First-principles data

compound, symmetry, case, functional, remark, result
cubic SrTiO3, Pm-3m, "Ge on Ti's site, with the pure elements as reservoirs", rev-vdW-DF2 with HSE06 band edges, not checked against measurements, formation energy with Fermi level in mid gap 4.66 eV; most stable charge with Fermi level in mid gap 0.00 e
low quartz (SiO2), -, "complex formed by an arsenic dopant on a silicon site and a phosphorus dopant on a silicon site, charge -1, spin 1/2, about C1 symmetry, nucleus: O with 1 P at 1.45 Å, 2.76 Å from the atom with the most spin", PBEsol on HSE06 geometries, this charge is never the stable one, isotropic ¹⁷O hyperfine coupling a -52.1 MHz; axial ¹⁷O hyperfine coupling b (A∥ = a + 2b) -3.16 MHz; quadrupole coupling eQVzz/h of ¹⁷O -3.92 MHz; net spin on the atom (in its Voronoi cell) 0.047 electrons
H-passivated Si(001)-(2×1) with +1.5% biaxial in-plane strain, -, "reaction Si2H6(g) + H* → SiH3* + SiH4(g) (exchange with a surface group; the molecule's Si atom gives one of its own H atoms to the leaving group, and takes the surface's) at a surface Si atom, lateral cell area of 2.44 nm²", r2SCAN+rVV10, -, lower bound on the transition state's imaginary frequency 51 cm-1
HF on the (110) surface of molybdenum precovered with 6.2 oxygen atoms per nm², -, lateral cell area: 1.12 nm², rev-vdW-DF2, -, net Bader charge on the adsorbate -0.05 e; work function change on adsorption 0.03 eV; highest harmonic wavenumber of the adsorbate 2345 cm-1
gas-phase Zr(NH2)2⁺ production via e⁻ + Zr(NH2)3 → Zr(NH2)2⁺ + NH2 + 2e⁻, -, -, r2SCAN-D4//ωB97X-D3(BJ), not checked against measurements, thermochemical threshold energy at 0 K 10.32 eV
"CF2I⁻ formation by electron impact on gas-phase CF2ICF2I (ion-pair channel, with CF2I⁺ as co-product)", -, "parent molecule: tetrafluoro-1,2-diiodoethane", CCSD(T)//ωB97X-D3(BJ), not checked against measurements, thermochemical threshold energy at 0 K 9.26 eV
amorphous 3:1:2 indium-gallium-zinc oxide, -, "In atom (bonded to 6 O; 3.40 Å from the defect) at an O vacancy (charge 0; the missing O was bonded to 2 In and 1 Ga; nearest metals In at 1.5 Å, In at 1.6 Å, Ga at 2.9 Å, Ga at 3.1 Å and In at 3.4 Å)", DFT-r2SCAN, not checked against measurements; a learned potential made the glass; it may ionize in a larger cell; includes a lasting rearrangement of the glass; with the core hole its sign may differ, initial-state In 1s binding-energy shift (relative to its element's mean in the defect-free film) -0.10 eV; initial-state In 1s binding-energy shift (relative to the same atom without the defect) -0.28 eV
Sn-segregated Mo(001)/TiN(001) coincidence interface, -, "solute coverage 1 atom per 0.79 nm², 8:9 coincidence cell, 45° rotation, TiN strained -0.7% and -0.7%", RPBE, "not checked against measurements; an idealized interface, with no sites tried inside the TiN", segregation energy from a substitutional site in bulk Mo (negative if bound) (most stable site) -1.21 eV
CH3O adlayer on the Al-terminated Al3Ti (110) facet, -, lateral cell area: 1.4 nm², r2SCAN+rVV10//rev-vdW-DF2, "not checked against measurements; the surface itself rearranges; at best metastable in rev-vdW-DF2; may be far too high, as forms that rebuild the surface were set aside", "mean formation energy per adsorbate (13.6 per nm², against CH4(g), H2O(g) and H2(g)) 0.43 eV"
VSi2, P6222, "neutral Si vacancy, removed Si referred to the pure element", DFT-r2SCAN, not checked against measurements, defect formation energy 2.2 eV
amorphous 3:1:1 indium-gallium-zinc oxide, -, "Zn atom (neighbours O at 1.94, 2.00 and 2.00 Å; H at 1.93 Å; nearest metal In at 3.09 Å; 1.93 Å from the defect) at an O vacancy holding one H (charge +1; as H on metal; the missing O was bonded to 2 In and 2 Zn; nearest metals Zn at 2.0 Å, In at 2.1 Å, In at 2.4 Å, Zn at 2.6 Å and Zn at 3.1 Å)", DFT-r2SCAN, "not checked against measurements; a learned potential made the glass; without the cell's charged background, about 0.2 eV higher per unit of positive charge; with the core hole its sign may differ", initial-state Zn 1s binding-energy shift (relative to its element's mean in the defect-free film) 0.53 eV; initial-state Zn 1s binding-energy shift (relative to the same atom without the defect) 0.68 eV
tantalum nickel telluride (TaNi2Te2), Pnma, "r²SCAN geometry, b < a < c setting", DFT-PBEsol, "without dispersion, so weakly bound layers or chains may lie too far apart", "product ρλ of resistivity and mean free path (constant mean free path, along a) 16.3 ×10⁻¹⁶ Ω m²; product ρλ of resistivity and mean free path (constant mean free path, along b) 15.3 ×10⁻¹⁶ Ω m²; product ρλ of resistivity and mean free path (constant mean free path, along c) 322 ×10⁻¹⁶ Ω m²; product ρλ of resistivity and mean free path (constant mean free path, from the conductivity's mean over directions) 23.1 ×10⁻¹⁶ Ω m²"
SiH2OH_ads → SiHOH_ads + H_ads on silicon-terminated Mo3Si(110), -, -, harmonic transition-state theory on RPBE//rev-vdW-DF2, -, log10 of the forward rate constant in s⁻¹ (200 °C) 11.6; log10 of the forward rate constant in s⁻¹ (300 °C) 11.9; log10 of the forward rate constant in s⁻¹ (400 °C) 12.1
CH2CCHC(CH2)O surface species on NiSi(010) with Ni and Si in the outermost layer (axis lengths b < a < c), -, -, optB88-vdW//rev-vdW-DF2, the same calculation in rev-vdW-DF2 missed its lab check, "formation energy (against CH4(g), H2O(g) and H2(g)) 3.95 eV"
bare β-Si3N4(0001), -, "etch step SF4(g) → 3 F (each on 1 Si) + SF (on 1 N), with the surface's Si-N parted (SF4 breaking its S-F bond), 1.50 nm² cell", rev-vdW-DF2//r2SCAN+rVV10, "not checked against measurements; the surface is metastable, as it has a lower form", reaction energy (from the separated reactants to the product) -7.84 eV
amorphous 2:1:1 indium-gallium-zinc oxide, -, "O atom (bonded to 4 In; 2.61 Å from the defect) at an O vacancy holding two H (charge 0; as two H on metals; the missing O was bonded to 3 In and 1 Zn; nearest metals In at 2.0 Å, In at 2.2 Å, In at 2.3 Å, Zn at 3.1 Å and Ga at 3.6 Å)", HSE06 on r2SCAN geometries, "such values missed their lab check; a learned potential made the glass; the sign means little, as η is near 1", quadrupole coupling C_Q of ¹⁷O 3.55 MHz
an O vacancy near the interface of amorphous HfO2 on amorphous In3GaZn2O8, -, "5.5 Å into the amorphous In3GaZn2O8 from interface 2, at a site bonded to 1 Ga + 1 In + 1 Zn", HISS, one site in one model; one charge is only metastable; the glass itself may hold the carrier; a nearby site is lower; a lower state of another sort isn't counted; not converged with the cell's size; a lower structure may be missing; the same calculation in HSE06 missed its lab check, transition level above valence band of amorphous In3GaZn2O8 (+2/+1) 3.41 eV
amorphous InGaZnO4 (cooled at 3 K/ps), -, "In atom (bonded to 5 O and 1 H; to 5 O without the defect; 1.86 Å from the defect) at interstitial H (charge -1; as H on metal; nearest metals Zn at 1.8 Å, In at 1.9 Å, Zn at 2.5 Å, In at 3.4 Å and Zn at 3.5 Å)", HSE06 on r2SCAN geometries, "such values missed their lab check, which had only other elements; a learned potential made the glass; usually not the lowest form at this charge; includes a lasting rearrangement of the glass; the sign means little, as η is near 1", quadrupole coupling C_Q of ¹¹⁵In -148 MHz
Si-N cleavage reaction in the SiN_x wet etch by aqueous HF (model cluster Si(NH2)2(OH)-NH2), -, "explicit solvation by 3 further H2O, 1 mol dm⁻³ etchant, by an associative mechanism", ωB97M-V/SMD//B3LYP-D4, this method missed its lab check; ωB97M-V's Si-N barriers are far below those from measured etch rates, "Gibbs energy barrier at 25 °C (largest rise from the reactants or any minimum reached first) 19.8 kJ/mol; log10 of the Eyring rate per bond in s⁻¹ (25 °C, 1 mol/L of etchant) 9.3"
amorphous 4:2:3 indium-gallium-zinc oxide, -, "In atom (bonded to 6 O at 2.09 to 2.33 Å), undefected host, quenched structure no. 3", HSE06 on r2SCAN geometries, "such values missed their lab check, which had only other elements; a learned potential made the glass", quadrupole coupling C_Q of ¹¹⁵In 225 MHz
"dissociative ionization of gaseous CoOI2 by electron impact to give rearranged CoOI⁺, neutral I and 2 outgoing electrons", -, -, B2GP-PLYP-D3(BJ)//ωB97X-D3(BJ), "not checked against measurements; includes a large, rough spin-orbit shift; a ground state's spin is unsure", thermochemical threshold energy at 0 K 10.49 eV
β-Ga2O3, C2/m, "lithium dopant on a gallium site, Wyckoff letter i, multiplicity 4, bonded to 4 O, mean bond length 1.85 Å", DFT-HSE06, a lower state may be missing; the host's gap may be too narrow, transition level above valence band (-1/-2) 1.75 eV; transition level below conduction band (-1/-2) 2.48 eV
bare Ru(0001) surface, -, "reaction Hf(NMe2)4 → C8H23HfN4* + H* (by C-H scission; Hf(NMe2)4 = tetrakis(dimethylamido)hafnium) at a full inhibitor layer of (dimethylamino)trimethylsilane (bound by SiMe3(NMe2) → SiC5H14N* + ½ H2; 1.9 per nm²), slab cell with a surface area of 1.57 nm²", r2SCAN+rVV10, "not checked against measurements; the inhibitors move aside, over an unknown barrier", "transition-state energy (relative to the separated reactants) 0.25 eV; activation barrier (from the adsorbed state) 0.96 eV; shift of the transition-state energy by the inhibitor (inhibited less uninhibited surface, each at its best site) 3.82 eV; reaction energy (from the separated reactants to the adsorbed products) -0.49 eV"
free-standing (-111) slab of monoclinic (P21/c) ZrO2 with 6 cation layers, -, "bare, defects per 44 Å²: 2 La on Zr and 1 V_O, dopant position: middle layers", one-shot HSE06 on r2SCAN+rVV10 orbitals and geometries, not checked against measurements; the k-mesh can miss a band edge, ionisation energy (face with the higher vacuum level) 7.62 eV; ionisation energy (face with the lower vacuum level) 7.29 eV; electron affinity (face with the higher vacuum level) 3.12 eV; electron affinity (face with the lower vacuum level) 2.78 eV; calculated band gap (counting any surface states) 4.5 eV